We ran DFT (r2SCAN) on $\mathrm{N_{i}}^{×}$ in TiNb$_3$C$_3$ (space group R3m) (28-atom cell) and found that its near-Fermi-level density of states (DOS, window half-width ≈ 0.4 eV) is 0.323 states/eV per atom.

When $\mathrm{V_{Bi}}^{×}$ in YAuBi$_2$ (space group P4/mmm) (32-atom cell) is calculated with DFT-PBEsol, the near-Fermi-level density of states (DOS, window half-width ≈ 0.4 eV) is 0.467 states/eV per atom.

When VPtGa (space group Cmcm) is calculated with DFT-PBEsol, the near-Fermi-level density of states (DOS, window half-width ≈ 0.4 eV) is 0.876 states/eV per atom and the maximum atom-resolved spin moment is 1.264 Bohr magnetons.

When $\mathrm{V_{Al}}^{×}$ (site 2 of 3) in Ba$_2$ZnGa$_3$Al$_4$ (space group P$\bar{4}$m2) (30-atom cell) is calculated with DFT-PBEsol, the near-Fermi-level density of states (DOS, window half-width ≈ 0.4 eV) is 0.327 states/eV per atom.

We ran hybrid DFT (HSE06) on CaLa$_2$Pt$_2$ (space group P4/mbm) and found that its near-Fermi-level density of states (DOS, window half-width ≈ 0.4 eV) is 0.640 states/eV per atom.

When $\mathrm{Pb_{Sb}}$ in enargite-type Cu$_3$SbS$_4$ (1 in 4) is calculated with DFT-PBEsol, the near-Fermi-level density of states (DOS, window half-width ≈ 0.4 eV) is 0.373 states/eV per atom.

When Ti$_3$RhZn$_2$ (space group P4mm) is calculated with hybrid DFT (HSE06), the near-Fermi-level density of states (DOS, window half-width ≈ 0.4 eV) is 0.429 states/eV per atom.

We ran GFN1-xTB (tight binding) on Zn substituting for Ge in diamond-cubic Ge (space group Fd-3m) (1 in 54) and found that its near-Fermi-level density of states (DOS, window half-width ≈ 0.4 eV) is 0.134 states/eV per atom.

We ran hybrid DFT (HSE06) on RuIn$_2$ (space group P4/mmm) and found that its near-Fermi-level density of states (DOS, window half-width ≈ 0.4 eV) is 0.347 states/eV per atom.

When $\mathrm{V_{Ge}}^{×}$ (site 3 of 3) in Ge$_3$Si$_6$C (space group Imm2) (50-atom cell) is calculated with AM05 (remark: doubtful: the average over energy may be far from the value at the Fermi level itself, and can even change the other way), the near-Fermi-level density of states (DOS, window half-width ≈ 0.4 eV) is 0.080 states/eV per atom.

When $\mathrm{Ta_{Ti}}$ in WTiC$_2$ (space group Pmm2) (1 in 8) is calculated with OFR2, the near-Fermi-level density of states (DOS, window half-width ≈ 0.4 eV) is 0.698 states/eV per atom.

When HfNi$_4$Al$_3$ (space group R$\bar{3}$m) is calculated with HSE12s, the near-Fermi-level density of states (DOS, window half-width ≈ 0.4 eV) is 0.380 states/eV per atom.

When a neutral Ge vacancy (10-fold site) in PdNi2Ge4 (space group R-3m) (28-atom cell) is calculated with DFT-PBEsol, the near-Fermi-level density of states (DOS, window half-width ≈ 0.4 eV) is 0.361 states/eV per atom.

When Ca3Ir2B (space group C2/c) is calculated with r²SCAN-L, the near-Fermi-level density of states (DOS, window half-width ≈ 0.4 eV) is 0.462 states/eV per atom.

We ran r²SCAN+SOC on ZnLaSn (space group I4/mmm) (remark: doubtful) and found that its near-Fermi-level density of states (DOS, window half-width ≈ 0.4 eV) is 0.513 states/eV per atom.

We ran HSE12 on V$_3$Pd$_4$ (space group P6/mmm) and found that its near-Fermi-level density of states (DOS, window half-width ≈ 0.4 eV) is 0.638 states/eV per atom.